Calculated properties

Formula	Space group	Method	r2SCAN gap without SOC [eV]
Al2SbP	P-4m2	r2SCAN	0.94
HgK₂Se₂	C2/m	r2SCAN	2.07
MgO₂₀Se₈Zn₄	P1	r2SCAN	2.40
CdCs₃I₅	Pnma	r2SCAN	3.39
C₈H₆Br₂O	P2₁2₁2₁	r2SCAN	3.34
C₃H₁₀N₁₀O	P-1	r2SCAN	2.68
AlAs₂In	R3m	r2SCAN	1.12
Na2InSbCl6	R3	r2SCAN	2.99